4H-CSi, Os-on-Si substitution, 4H polytype, charge +2, spin 1, on the quasi-cubic site of Si, about C3v symmetry, nucleus: Si with 4 C at 1.87 to 1.94 Å, 3.16 Å from the atom with the most spin, mean of 9 alike by PBEsol on HSE06 geometries (remark: the isotropic part lacks core polarization) -> isotropic ²⁹Si hyperfine coupling a -17.6 MHz, axial ²⁹Si hyperfine coupling b (A∥ = a + 2b) -2.73 MHz